DFT results

PBEsol gives LuBiO2 (R-3m) an E_form of -2.45 eV per atom. optPBE-vdW gives PtPdHgIn (Pmmm) a DOS near E_F (about ±0.2 eV) of 0.469 states/eV per atom and a mean Fermi speed of 6.470 10⁵ m/s. WC gives Zr2Al2C3 (C2/m) (remark: doubtful: it includes the strain energy of another functional's geometry) an E_form of -0.41 eV per atom. HSE06 predicts that Na2AgTl3S6 (C2/m) (+2.25% biaxial strain in the (001) plane, other dimensions held) has a theoretical lowest direct band-gap energy E_dir of 1.123 eV, an energy difference ΔE with respect to the unstrained lattice of 8.054 meV atom⁻¹ and an average in-plane normal stress (+ tensile, − compressive) of 2.512 GPa.